Computed values

## (010)-oriented In₂PSb surface in Ima2, 11.0 Å film
GGA-PBEsol results
surface energy σ: 0.5 J m⁻²

## Fe₁₁Si₅ in Pm3̄m, Si-site Mn (site 1 of 3), 1 in 10
GGA-PBEsol results
substitution energy: 0.8 eV

## (101̄0)-oriented Mo₃Co₃Al₂ surface in R32, 6.0 Å film
r2SCAN+rVV10 results
remark: doubtful: it includes the strain energy of another functional's geometry
surface energy σ: 2.7 J m⁻²

## rhombohedral Ba₂BiTaO₆, Ba-site W, 1 in 6
vdW-DF-cx results
remark: doubtful: it includes the strain energy of another functional's geometry
substitution energy: 7.4 eV

## IrCoCuAl, (110) slab, about 8 Å thick, with Ru for the outermost Al
HSE03 results
D(E) averaged from about 0.2 eV below to about 0.2 eV above E_F: 0.366 states/eV per atom
spin polarisation of the electronic states near the Fermi level: -34.02 %
largest atomic spin magnetic moment: 2.268 μB

## Zr₄Sn₄Fe₂CoNi in P4
GGA-PBEsol results
D(E) averaged from about 0.4 eV below to about 0.4 eV above E_F: 0.731 states/eV per atom
spin polarisation of the electronic states near the Fermi level: -26.90 %
largest atomic spin magnetic moment: 1.072 μB
formation energy referenced to the P4212 phases of Zr₂Sn₂FeCo and Zr₂Sn₂FeNi: -0.190 meV per atom

## SrMgCuF8 in Cm
GGA-PBEsol results
remark: doubtful: the gap is so narrow that the bands may be inverted
average electron effective mass: 4.11 m0

## WFe₄Al in F4̄3m, Al-site Ga, 1 in 4
r²SCAN results
D(E) averaged from about 0.4 eV below to about 0.4 eV above E_F: 0.597 states/eV per atom
spin polarisation of the electronic states near the Fermi level: 21.11 %
total spin moment m_s of the cell: 33.88 μB
largest atomic spin magnetic moment: 2.401 μB